DFT results

* (10$\bar{1}$0) TiPdGe surface in No. 189, t$_{film}$ = 13.2 Å: DFT (PBEsol) N(E) within ~0.2 eV of E$_{F}$ 0.537 states/eV per atom